First-principles data

[RPBE//r²SCAN+rVV10] GaF3 (01-12) with one GaF3 unit added, reaction Ga* + 3 F* + 3 Zn(C2H5)2(g) → Ga(C2H5)3(g) + 3 ZnF(C2H5)(g) at the added Ga atom (originally bonded to 6 F), 2.01 nm² cell (remark: r2SCAN+rVV10 missed its lab check on which materials etch): overall reaction energy per atom removed = 0.26 eV
[optB88-vdW on rev-vdW-DF2 geometries] pristine (111) facet of Rh, ordered monolayer of the amine C4H11N (R-NH2 → RNH2*, R = butyl), 4.02 molecules per nm², 1 per cell (remark: not checked against measurements; noisy by about 0.05 eV): work function of the uncoated surface = 5.45 eV
[DFT-r2SCAN] amorphous gallium-zinc oxide (2:1 Ga:Zn), O atom (bonded to 3 Ga; 3.61 Å from the defect) at an O vacancy with two H 3.4 and 5.8 Å away (charge +2; as one H on metal and a hydroxyl; the missing O was bonded to 2 Ga and 1 Zn; the metals nearest to the vacant site are Ga at 1.7 Å, Ga at 2.0 Å, Zn at 2.2 Å, Ga at 3.3 Å and Zn at 3.4 Å) (remark: such values missed their lab check; a learned potential made the glass; includes a lasting rearrangement of the glass): quadrupole coupling C_Q of ¹⁷O = 4.61 MHz, field-gradient asymmetry η = 0.29
[ωB97M-V//ωB97X-D3(BJ)] gas-phase dissociative ionization e⁻ + Mg(NH2)(NHtBu) → Mg(NH2) + NHtBu⁺ (rearranged) + 2 e⁻ (remark: not checked against measurements): thermochemical threshold energy at 0 K = 8.32 eV
[r²SCAN+rVV10] α-AlF3(01-12) at the pentacoordinated surface site, ligand transfer F* + SiBr4 → Br* + SiFBr3, which hands Br to a top Al atom (originally bonded to 5 F), 1.92 nm² cell (remark: this method missed its lab check on barriers): activation barrier (from the adsorbed state) = 0.24 eV, transition-state energy (relative to the separated reactants) = -0.51 eV, reverse barrier (from the adsorbed state) = 0.18 eV
[HSE06+D3(BJ)] O vacancy with 2 N in place of 2 O beside it near the interface of amorphous HfO2 on monolayer WS2, 1.1 Å into the amorphous HfO2 from interface 1 (remark: one site in one model; involves a charge at which two N have bonded as N2 or its anion; this method missed its lab check): isotropic N-14 hyperfine coupling of the atom with the most spin (charge state +3) = 23.5 MHz
[HSE06 ΔSCF] amorphous Al2O3 film on amorphous In3GaZn2O8, O atom (bonded to 2 Ga at 1.81 to 1.86 Å and 1 Zn at 1.96 Å; 4.5 Å from the defect's centre; 2.3 Å into the amorphous In3GaZn2O8 from the interface) at an O vacancy with added NH (charge 0; 1.1 Å into the amorphous In3GaZn2O8 from the interface) in a stack (remark: atoms' shifts narrowly missed their lab check; one small model of the interface): core-level O 1s binding-energy shift (relative to the same atom without the defect) = 0.06 eV
[rev-vdW-DF2] pristine (111) facet of Al, ordered monolayer of the carboxylic acid C7H5F9O2 (R-COOH → RCOO* + ½ H2, R = 1H,1H,2H,2H-perfluorohexyl) (remark: this kind of calculation missed its lab check): packing density with the lowest energy per molecule (out of 2.42, 2.9 and 3.63) = 3.63 molecules/nm²
[DD-PBE0 on HSE06 geometries] hafnium zirconate (space group Pc), Mg_Hf-Ta_Hf associate, polar orthorhombic phase, Hf and Zr in alternate (001) planes, charge -2, spin 1/2, about C1 symmetry, nucleus: O with 1 Ta at 2.05 Å, 1 Zr at 2.13 Å and 1 Hf at 2.16 Å, 2.05 Å from the atom with the most spin: isotropic ¹⁷O hyperfine coupling a = 3.93 MHz, axial ¹⁷O hyperfine coupling b (A∥ = a + 2b) = -3.26 MHz, quadrupole coupling eQVzz/h of ¹⁷O = 2.55 MHz, net spin on the atom (in its Voronoi cell) = 0.039 electrons
[RPBE on r²SCAN+rVV10 geometries] a shorted capacitor of wurtzite Al0.67Sc0.33N (0001) between Pt(111) electrodes, 8 cation planes thick, ordered alloy with zigzag chains of the rarer cation, fcc Pt strained to fit the film, abrupt single-domain model, with Nb in place of the metal of the electrode's first plane at its top interface, polarized away from the top interface (remark: not checked against measurements; an electrode reconstructed): out-of-plane electric field in the film (negative if it opposes the polarization) = 7.6 MV/cm
[DFT-PBEsol] S interfacial diffusion along the coincidence boundary between Rh(111) and 3C-SiC(111) terminated by Si, matched at 4:3 surface cells, rotated by 30°, SiC strained by 0.7% and 0.7% (remark: the same calculation in r2SCAN missed its lab check; an idealized interface): energy of the substitutional S above the most stable state of S there = 0.00 eV, energy of the pair of substitutional S and a vacancy on Rh sites above the most stable state of S there = 1.08 eV, energy of the S interstitial or interstitialcy above the most stable state of S there = 0.78 eV
[DFT-r2SCAN] amorphous gallium-zinc oxide (5:1 Ga:Zn), Ga atom (bonded to 4 O; 3.07 Å from the defect) at an O vacancy (charge +2; the missing O was bonded to 3 Ga; nearest metals Ga at 2.0 Å, Ga at 2.2 Å, Ga at 2.2 Å, Ga at 3.1 Å and Ga at 3.6 Å) (remark: not checked against measurements; a learned potential made the glass; without the cell's charged background, about 0.2 eV higher per unit of positive charge; with the core hole its sign may differ): initial-state Ga 1s binding-energy shift (relative to its element's mean in the defect-free film) = 0.13 eV, initial-state Ga 1s binding-energy shift (relative to the same atom without the defect) = 0.40 eV
[HSE06 on r²SCAN geometries] amorphous In-Ga-Zn oxide (In:Ga:Zn = 2:1:1), O atom (bonded to 3 In; 2.89 Å from the defect) at an O vacancy holding one H (charge -1; as H on metal; the missing O was bonded to 1 In, 1 Ga and 1 Zn; nearest metals Ga at 1.5 Å, In at 1.8 Å, Zn at 2.1 Å, In at 3.6 Å and In at 3.6 Å) (remark: such values missed their lab check; a learned potential made the glass; it may ionize in a larger cell; metals trap two of the electrons, and in HSE06 such forms are almost never as stable as charge +1): quadrupole coupling C_Q of ¹⁷O = 4.89 MHz
[PBEsol on HSE06 geometries] amorphous SiO2 film on amorphous InGaZnO4, O vacancy with added N (charge 0; spin moment 1 μB; 1.3 Å into the amorphous InGaZnO4 from the interface; nearest its centre are N at 0.0 Å, Ga at 1.9 Å and In at 2.2 Å) in a stack (remark: atoms' shifts narrowly missed their lab check; one small model of the interface): initial-state Ga 2p binding-energy shift caused by the defect (one atom 1.9 Å from the defect's centre) = 0.11 eV, initial-state In 3d binding-energy shift caused by the defect (one atom 2.2 Å from the defect's centre, the lower in value of 2 sorts there) = -0.06 eV, initial-state In 3d binding-energy shift caused by the defect (one atom 2.2 Å from the defect's centre, the higher in value of 2 sorts there) = 0.00 eV, initial-state O 1s binding-energy shift caused by the defect (one atom 2.9 Å from the defect's centre, the lower in value of 2 sorts there) = -0.17 eV, initial-state O 1s binding-energy shift caused by the defect (one atom 2.9 Å from the defect's centre, the higher in value of 2 sorts there) = 0.08 eV, initial-state O 1s binding-energy shift caused by the defect (one atom 3.0 Å from the defect's centre, the lower in value of 2 sorts there) = -0.02 eV
[PBEsol ΔSCF on r²SCAN+rVV10 geometries] a-SiO2 functionalized with OH at 4.1 groups/nm², C atom (in a molecule with no bond to the surface; bonded to 3 H and N) of intact adsorbed MeNH2, coverage 0.69 per nm² (remark: not checked against measurements; one small patch, and a learned potential made the glass; the surface is metastable, as it has a lower form): core-level C 1s binding-energy shift (relative to C bonded to 3 H and N in gaseous MeNH2) = 0.07 eV
[r²SCAN+rVV10] H/Si(100)-(2×1) (1 ML, one H per dimer atom), V atom (in C6H14O3V; bonded to 3 O, and to Si of the surface) of the adsorbed product of the step Si-H* + VO(OiPr)3 → Si-VO(OiPr)2* + iPrOH, coverage 0.85 per nm² (remark: the product may have lower forms): shortest bond length V-O = 1.59 Å, longest bond length V-O = 1.75 Å, bond length V-Si (to the surface) = 2.49 Å, height above the adsorbate-free surface's top heavy atom = 2.5 Å